Nb₃P [P4₂/n, no. 86]
functional: DFT-PBEsol
ρ_a(300 K): 140 μΩ-cm
resistivity ρ_c at T = 300 K: 160 μΩ-cm